Computed values

Compound; Symmetry; Theory; Result
EuCo₂Ge₂; I4/mmm; PBEsol+U; "density of electronic states g(E) within roughly 0.2 eV on either side of the Fermi level 0.524 states/eV per atom; DOS spin polarization near EF 16.79 %; maximum spin magnetic moment on a single atom 6.698 Bohr magnetons"
Pt₂Ag₂Zn; I4/mmm; vdW-DF3-opt1; density of electronic states g(E) within roughly 0.2 eV on either side of the Fermi level 0.297 states/eV per atom
NiAs-type IrSn; -; SOGGA; "density of electronic states g(E) within roughly 0.2 eV on either side of the Fermi level 0.390 states/eV per atom; mean Fermi velocity ⟨vF⟩ 7.835 10⁵ m/s"
Ru2GaAl; Fm-3m; SOGGA; "density of electronic states g(E) within roughly 0.2 eV on either side of the Fermi level 0.815 states/eV per atom; mean Fermi velocity ⟨vF⟩ 5.115 10⁵ m/s"